DFT results

LDA gives FePtCu$_2$(1 1 0) surface in P4mm (film thickness 3.8 Å) a mean density of states in a window of roughly ±0.2 eV centred on E$_F$ of 0.826 states/eV per atom, a spin polarization near the Fermi level of -53.63 % and a largest local magnetic moment (spin contribution) of 3.056 μ_B.
GGA-PBEsol gives a neutral Zn vacancy in ZnO in Pbca (zinc-rich, 32 atoms/cell) a defect formation enthalpy ΔH$_f$ of 5.3 eV.
r²SCAN predicts that BaMgSi in Pnma has a Hill shear modulus of 23.27 GPa, an aggregate Young's modulus Y (VRH) of 57.38 GPa, a ν$_H$ of 0.233, a polycrystalline longitudinal elastic wave velocity v$_l$ of 4.204 km/s, a transverse wave speed c$_T$ in a polycrystalline solid of 2.481 km/s and a Θ$_D$ (elastic) of 270.2 K.
r²SCAN gives Mg substituting for Mn in MoMnInC in P-3m1 (1 in 8) a mean density of states in a window of roughly ±0.4 eV centred on E$_F$ of 0.470 states/eV per atom, a spin polarization near the Fermi level of -4.55 %, a net spin magnetisation per cell of 15.4 μ_B and a largest local magnetic moment (spin contribution) of 2.644 μ_B.